Calculated properties

When AuCu3 (Pm-3m) is measured, the Debye temperature is 285 K (ordered L1_2, calorimetric). According to r²SCANh, auricupride (AuCu3) has a θD of 282 K. According to AM05, Reuss's bound, as under hydrostatic pressure, CuAs2O4 [P42/mbc] has a bulk modulus B0 of 7 GPa. According to HSE06+D3, double perovskite lanthanum magnesium titanate (remark: of the electrons alone, at long wavelengths) has an optical refractive index of 2.12 and a Δn of 0.0315. At the BEEF-vdW level, intermetallic Ti2Ga [P6_3/mmc] shows a spin magnetic moment of Ti of 0.00 μB.